Computed values

## (111) face of bare iridium, ordered monolayer of the thiol C18H38S (R-SH → RS* + ½ H2, R = octadecyl), 5.24 molecules per nm², 1 per cell
optB88-vdW on rev-vdW-DF2 geometries results
remark: not checked against measurements; a thicker slab probably binds a little more strongly
grafting energy per molecule from the vapour onto the ungrafted surface (favourable when negative): -3.48 eV

## (110) face of bare tungsten, ordered monolayer of the thiol C12H23F3S (R-SH → RS* + ½ H2, R = 12,12,12-trifluorododecyl), 3.54 molecules per nm², 1 per cell
rev-vdW-DF2 results
remark: not checked against measurements
grafting energy per molecule from the vapour onto the ungrafted surface (favourable when negative): -3.39 eV
monolayer formation energy per unit area from the uncoated surface and the gas (negative if favourable): -12.0 eV/nm²
work function of the unfunctionalized surface: 5.07 eV

## clean TiN(100), ordered monolayer of the thiol C12H26S (R-SH → RS* + ½ H2, R = dodecyl), 3.2 molecules per nm², 2 per cell
optB88-vdW on rev-vdW-DF2 geometries results
remark: not checked against measurements
grafting energy per molecule from the vapour onto the ungrafted surface (favourable when negative): -2.56 eV

## bare Au(111), ordered monolayer of the phosphonic acid C12H27O3P (R-PO(OH)2 → RPO3* + H2, R = dodecyl), 3.43 molecules per nm², 1 per cell
optB88-vdW on rev-vdW-DF2 geometries results
remark: not checked against measurements; without the herringbone reconstruction
grafting energy per molecule from the vapour onto the ungrafted surface (favourable when negative): -0.12 eV

## bare m-WO3(001) surface, ordered monolayer of the thiol C6H6S (R-SH → RS* + H*, R = phenyl, H* on a surface anion), 1.84 molecules per nm², 1 per cell
optB88-vdW on rev-vdW-DF2 geometries results
remark: not checked against measurements; protons moved, so the layer isn't quite the equation's product
grafting energy per molecule from the vapour onto the ungrafted surface (favourable when negative): -1.25 eV

## bare α-Al2O3(0001), ordered monolayer of the thiol C6H5F9S (R-SH → RS* + H*, R = 1H,1H,2H,2H-perfluorohexyl, H* on a surface anion), 2.04 molecules per nm², 2 per cell
r²SCAN+rVV10 on rev-vdW-DF2 geometries results
remark: not checked against measurements
grafting energy per molecule from the vapour onto the ungrafted surface (favourable when negative): -2.54 eV

## bare Cu2O(111), ordered monolayer of the phosphonic acid C6H2F5O3P (R-PO(OH)2 → RPO3H* + H*, R = pentafluorophenyl, H* on a surface anion), 3.23 molecules per nm², 2 per cell
r²SCAN+rVV10 on rev-vdW-DF2 geometries results
remark: not checked against measurements; a non-stoichiometric surface may be more stable; includes a rearrangement of the surface
grafting energy per molecule from the vapour onto the ungrafted surface (favourable when negative): -2.95 eV

## bare m-ZrO2(-111) surface, ordered monolayer of the thiol C18H38S (R-SH → RS* + H*, R = octadecyl, H* on a surface anion), 4.51 molecules per nm², 2 per cell
r²SCAN+rVV10 on rev-vdW-DF2 geometries results
remark: not checked against measurements; protons moved, so the layer isn't quite the equation's product
grafting energy per molecule from the vapour onto the ungrafted surface (favourable when negative): -2.71 eV

## (111) face of bare copper, ordered monolayer of the phosphonic acid C4H11O3P (R-PO(OH)2 → RPO3* + H2, R = butyl), 5.21 molecules per nm², 2 per cell
r²SCAN+rVV10 on rev-vdW-DF2 geometries results
remark: not checked against measurements; includes a rearrangement of the surface; without spin, though the layer may be magnetic
grafting energy per molecule from the vapour onto the ungrafted surface (favourable when negative): -0.78 eV

## (100)-oriented silicon (2x1 reconstruction, each dimer atom passivated by one hydrogen atom), ordered monolayer of the alkene C12H7F17 (Si-H* + R-CH=CH2 → Si-CH2CH2R*, R = 1H,1H,2H,2H-perfluorodecyl), 3.38 molecules per nm², 2 per cell
rev-vdW-DF2 results
remark: not checked against measurements
grafting energy per molecule from the vapour onto the ungrafted surface (favourable when negative): -2.13 eV
monolayer formation energy per unit area from the uncoated surface and the gas (negative if favourable): -7.2 eV/nm²

## (110) face of bare molybdenum, ordered monolayer of the phosphonic acid C12H24F3O3P (R-PO(OH)2 → RPO3H* + ½ H2, R = 12,12,12-trifluorododecyl), 4.77 molecules per nm², 1 per cell
rev-vdW-DF2 results
remark: not checked against measurements
grafting energy per molecule from the vapour onto the ungrafted surface (favourable when negative): -3.80 eV
monolayer formation energy per unit area from the uncoated surface and the gas (negative if favourable): -18.1 eV/nm²
work function of the unfunctionalized surface: 4.83 eV

## (0001) face of bare ruthenium, ordered monolayer of the phosphonic acid C4H11O3P (R-PO(OH)2 → RPO3* + H2, R = butyl), 4.54 molecules per nm², 2 per cell
r²SCAN+rVV10 on rev-vdW-DF2 geometries results
remark: not checked against measurements
grafting energy per molecule from the vapour onto the ungrafted surface (favourable when negative): -2.42 eV
work function of the unfunctionalized surface: 5.16 eV